- trigonal Sn₃SSe₃Te₂ (P3m1, no. 156), on the lattice of Zr3SSe3Te2: r2SCAN+D3(BJ) (remark: without LO-TO splitting) ω_max(Γ) 305 cm^-1
- orthorhombic ordered Ga₀.₅Al₀.₅N (Pmmn, no. 59), -3% biaxial strain in the (100) plane, other dimensions held: r²SCAN average nearest-neighbor distance ⟨dNN⟩ 1.997 Å, shortest N–neighbor distance in the first coordination shell 1.992 Å, maximum first-shell N–neighbour separation r_max 2.083 Å